Simulation summary

| crystal | symmetry | case | functional | remark | highest optical phonon frequency at Γ [cm^-1] |
|---|---|---|---|---|---|
| rhombohedral Al4CoNiRh2 | R-3m | - | PET-OMat-S (machine-learned potential) | without LO-TO splitting | 330 |
| triclinic C4H5N3O2 | P1 | 1.5 GPa | rVV10 | doubtful: it relaxed to a cell whose proportions differ from the given one's by over 8%; without LO-TO splitting | 3160 |
| LaPtAuIn2 | P4/nmm | - | PET-OMat-S (machine-learned potential) | without LO-TO splitting | 185 |
| cubic Ag3Cd | Pm-3m | - | PBEsol | without LO-TO splitting | 163 |
| monoclinic LaLuO9Y4 | Cm | - | SevenNet-0 (machine-learned potential) | without LO-TO splitting | 591 |
| monoclinic CuPdZn4 | C2/m | - | PBEsol | without LO-TO splitting | 213 |
| ZnSnP14 | Pnma | -3% uniaxial strain along [010] | PBEsol | without LO-TO splitting | 485 |
| orthorhombic Mo3Nb2Ti | Cmmm | - | PET-MAD-S 1.6 (machine-learned potential) | without LO-TO splitting | 259 |
| Ti4NiRh | P4/mmm | - | SevenNet-0 (machine-learned potential) | without LO-TO splitting | 254 |
| orthorhombic Pb2SeTe4Zn3 | Immm | - | SevenNet-0 (machine-learned potential) | without LO-TO splitting | 142 |
| orthorhombic Co4Fe4MnPt3 | Pmmm | - | PBEsol | doubtful: it relaxed to a cell whose proportions differ from the given one's by over 8%; without LO-TO splitting | 280 |
| tetragonal AgNbPd | I4mm | - | PBEsol | without LO-TO splitting | 214 |
| rhombohedral ordered Mg2PCl0.5I0.5 | R-3m | - | PET-MAD-S 1.6 (machine-learned potential) | without LO-TO splitting | 346 |
| tetragonal AlCa5Pb4 | P4/mmm | - | PBEsol | without LO-TO splitting | 226 |
| ScPt2Zn2 | P4/mmm | - | r2SCAN | without LO-TO splitting | 237 |
| hexagonal AsFe2Te | P63/mmc | - | MACE-MPA-0 (machine-learned potential) | without LO-TO splitting | 194 |